DFT results

| Crystal | Symmetry | System | Functional | Ionization potential (IP) [eV] |
|---|---|---|---|---|
| scandium oxide bromide | - | point defect V_O⁰ in a sheet, 24-atom simulation cell | TASK | 5.48 |
| Cd5S4Se | I-4 | (100) surface, 18.6 Å film | r2SCAN+rVV10 | 6.06 |